Computed values

amorphous-phase InGaZnO$_4$, Ga atom (bonded to 4 O; to 5 O without the defect; 3.77 Å from the defect) at an O vacancy holding one H (charge -1; as H on metal; the missing O was bonded to 1 In and 3 Zn; nearest metals In at 1.4 Å, Zn at 2.2 Å, Zn at 2.4 Å, Zn at 3.0 Å and In at 3.2 Å) by LAK on r²SCAN geometries (remark: such values missed their lab check; a learned potential made the glass; metals trap two of the electrons, and in HSE06 such forms are almost never as stable as charge +1; includes a lasting rearrangement of the glass) -> quadrupole interaction constant C_Q of the ⁷¹Ga nucleus 27.8 MHz
amorphous SiO2 with 4.1 OH per nm², reaction O-[C5H13O2Si]* + RuCp2 → O-Ru(C5H5)* + [C5H13O2Si]C5H5 (RuCp2 = bis(cyclopentadienyl)ruthenium) at a full inhibitor layer of trimethoxy(propyl)silane (bound by Si(nPr)(OMe)3 + H* → SiC5H13O2* + CH4O; 2.8 per nm²), 1.45 nm² cell, gas at 10 Pa by transition-state theory on optB88-vdW//r²SCAN+rVV10 (remark: not checked against measurements; from a constrained structure, not a true saddle; one patch of a glass that a learned potential made; the final products' energy is unknown; the slab has a lower form; with estimated vibrations) -> log10 of the net turnover frequency in s⁻¹ at 150 °C, neglecting competing reactions -55.0, log10 of the net turnover frequency in s⁻¹ at 250 °C, neglecting competing reactions -44.7, log10 of the net turnover frequency in s⁻¹ at 350 °C, neglecting competing reactions -37.6